| Crystal | Space group | Method | ΔH<sub>f</sub> [eV per atom] |
|---|---|---|---|
| NaAuC2 | P4/mmm | TM | 0.32 |